DFT results

| Crystal | Symmetry | Method | Work function [eV] |
|---|---|---|---|
| (201) Ti3Hf2Si4 surface | P41212 | r2SCAN | 4.2 |